Calculated properties

[r2SCAN+rVV10] substrate-free Hf0.5Zr0.5O2 film 5 cation layers thick, cut parallel to the (111) plane of the non-polar Pbcn crystal, indices for lattice parameters 4.9, 5.7 and 5.2 Å, cation planes alternately Hf and Zr, ε_biaxial = +3%, pristine surfaces (remark: not checked against measurements; it may have no barrier to the lower form; only metastable): CN_eff (cation layer 1 from the polarization's positive face) = 4.7, CN_eff (cation layer 2 from the polarization's positive face) = 5.8, CN_eff (cation layer 3 from the polarization's positive face) = 5.8, CN_eff (cation layer 4 from the polarization's positive face) = 5.8, CN_eff (cation layer 5 from the polarization's positive face) = 4.7
[r2SCAN+rVV10] vacuum-separated ZrO2 (001) slab containing 6 cation planes and constructed from the tetragonal structure (space group P42/nmc), 3 adsorbed H2O per face per 26 Å² surface unit cell, indices based on a 3.6 × 3.6 × 5.2 Å unit cell (remark: not checked against measurements; the film left that phase as it relaxed, and what it became depends on the search; some molecules are loosely bound and turn easily; sensitive to the arrangement of H): effective coordination number CN_eff for cation plane 1, starting from the termination with the higher vacuum level = 6.2, effective coordination number CN_eff for cation plane 2, starting from the termination with the higher vacuum level = 6.5, effective coordination number CN_eff for cation plane 3, starting from the termination with the higher vacuum level = 6.6, effective coordination number CN_eff for cation plane 4, starting from the termination with the higher vacuum level = 6.5, effective coordination number CN_eff for cation plane 5, starting from the termination with the higher vacuum level = 6.5, effective coordination number CN_eff for cation plane 6, starting from the termination with the higher vacuum level = 6.3
[r2SCAN+rVV10] isolated HfO2(111) slab of 5 cation planes built from the cubic P-43m phase, in-plane lattice relaxed, with areas as cut, bare, held to its symmetry (remark: not checked against measurements; keeps its phase only while its symmetry is held): effective coordination number CN_eff for cation plane 1, starting from the termination with the higher vacuum level = 6.7, effective coordination number CN_eff for cation plane 2, starting from the termination with the higher vacuum level = 7.4, effective coordination number CN_eff for cation plane 3, starting from the termination with the higher vacuum level = 7.2, effective coordination number CN_eff for cation plane 4, starting from the termination with the higher vacuum level = 7.2, effective coordination number CN_eff for cation plane 5, starting from the termination with the higher vacuum level = 6.7